First-principles data

Q: What does DFT-HSE06 give for SD-Li2PO2N?
A: The calculated lowest direct bandgap is 7.70 eV.

Q: What does DFT-HSE06 give for barium iron niobate [P4/mmm]?
A: The calculated lowest direct bandgap is 3.19 eV.

Q: What does DFT-HSE06 give for AgPaO3 [R-3c]?
A: The calculated lowest direct bandgap is 4.02 eV.

Q: What does DFT-HSE06 give for tin(II) chloride fluoride [Pnma]?
A: The calculated lowest direct bandgap is 4.28 eV and the bandgap calculated with spin–orbit coupling (SOC) is 4.20 eV.

Q: What does DFT-r2SCAN give for strontium squarate [I4/mcm]?
A: The calculated lowest direct bandgap is 3.01 eV.

Task: estimate the DFT-r2SCAN result for RbNa2Nb3O9 [P3c1].
Answer: calculated lowest direct bandgap 2.99 eV

Task: estimate the DFT-HSE06 result for Sr2AgBiSe4 [Cmmm].
Answer: calculated lowest direct bandgap 2.10 eV

Task: estimate the DFT-HSE06 result for NbBrCl3 [C2/m].
Answer: calculated lowest direct bandgap 2.05 eV